First-principles data

| Crystal | Symmetry | Functional | V/N [A^3/atom] |
|---|---|---|---|
| AgAl7 | P-6m2 | EAM (force field) | 17.0 |
| Al3AsS3 | R3m | PET-OMat-S (machine-learned potential) | 21.2 |